DFT results

Within optB88-vdW, SnSi2Ge3 (No. 44) (uniaxial strain ∥ [001]: -0.5%) is found to have a cell volume per atom of 24.5 Å³ per atom.